compound & system & method & remark & overall energy of reaction per atom etched [eV] \\
\hline
α-AlF$_{3}$(01$\bar{1}$2) at its fivefold-coordinated site & reaction Al* + 3 F* + CH3SH(g) → Al vacancy + AlF2(SCH3)(g) + HF(g) at a top Al atom (originally bonded to 5 F), periodic surface cell, 1.92 nm² in area & ωB97M-V//r2SCAN+rVV10 & r2SCAN+rVV10 missed its lab check on which materials etch & 6.19 \\
(100) HfF$_{4}$ & reaction Hf* + 4 F* + 2 Hacac(g) → Hf vacancy + HfF2(acac)2(g) + 2 HF(g) at a top Hf atom (originally bonded to 6 F), periodic surface cell, 1.52 nm² in area & r2SCAN+rVV10 & this method missed its lab check on which materials etch & 3.07 \\
Cl-covered monoclinic HfO$_{2}$($\bar{1}$11), 9.2 Cl atoms/nm² & reaction Hf* + 4 Cl* + 3 CH4(g) → Hf vacancy + HfCl(CH3)3(g) + 3 HCl(g) at a top Hf atom (originally bonded to 4 O and 3 Cl), periodic surface cell, 1.31 nm² in area & r2SCAN+rVV10 & this method missed its lab check on which materials etch; includes the strain of a crowded layer; may include a rearrangement of the surface & 8.17 \\
fluorinated α-Al$_{2}$O$_{3}$(0001), θ(F) = 15.3 nm⁻² & reaction Al* + 3 F* + H2O(g) → Al vacancy + AlF2(OH)(g) + HF(g) at a top Al atom (originally bonded to 3 O and 3 F), periodic surface cell, 1.37 nm² in area & ωB97M-V//r2SCAN+rVV10 & r2SCAN+rVV10 missed its lab check on which materials etch & 5.10 \\
(0001) LaF$_{3}$ & reaction La* + 3 F* + 2 HCl(g) → La vacancy + LaFCl2(g) + 2 HF(g) at a top La atom (originally bonded to 9 F), periodic surface cell, 1.33 nm² in area & ωB97M-V//r2SCAN+rVV10 & r2SCAN+rVV10 missed its lab check on which materials etch & 6.54 \\